Simulation summary

NiCoSi₂, film, in (010) orientation,, about 12 Å thick, orientation given in the ordered crystal's axes, with platinum in place of the outermost cobalt; DFT (PBE); WF 4.61 eV
1T-titanium(IV) selenide, isolated sheet, 2-layer slab; DFT-LDA; WF 5.63 eV
(10-10) Sn₂CdAu surface [P-3m1], t_film = 7.8 Å; DFT (PBE); WF 4.12 eV
Ni2Cu3 [R-3m], (10-11) surface, 6.4 Å film; DFT (PBEsol); WF 4.81 eV
pyrite-type MgTe2 [Pa-3], (111) surface, 4.1 Å film; PBE+D3(BJ); WF 4.67 eV
(010) SnAuIn₃ surface [Cm], t_film = 7.0 Å; DFT (PBEsol); WF 4.14 eV
(100) rutile molybdenum(IV) oxide surface, t_film = 11.5 Å; DFT (PBEsol); WF 4.45 eV; vs expt.: MoO2 (P21/c): work function 5.9 eV (photoemission spectroscopy)
vanadium trichloride [R-3], isolated sheet, thickness 1 layer; PBE+D3(BJ); WF 5.83 eV
(001) rock salt tin monoarsenide surface, t_film = 17.1 Å; DFT (PBEsol); WF 4.39 eV
HfZr2N3 [P-3m1], (10-10) surface, 11.1 Å film; r2SCAN+SOC; WF 3.80 eV
(10-10) Ni₃Mo₂P surface [P6₃/mmc], t_film = 8.1 Å; DFT (PBEsol); WF 4.82 eV
(100) anti-rutile dititanium nitride surface, t_film = 5.0 Å; DFT (PBE); WF 3.35 eV
(10-10) AuPd surface [R-3m], t_film = 4.9 Å; DFT (PBE); WF 5.45 eV
tantalum mononitride, film, in (11-20) orientation,, about 7 Å thick, with molybdenum in place of the outermost tantalum; HSEsol (remark: doubtful: this k-mesh is coarse for a metal); WF 4.52 eV
(100) RhLaSi₃ surface [I4mm], t_film = 8.6 Å; r2SCAN+rVV10; WF 4.06 eV
(110) RhVHf₂ surface [P4/mmm], t_film = 4.5 Å; r2SCAN meta-GGA; WF 3.89 eV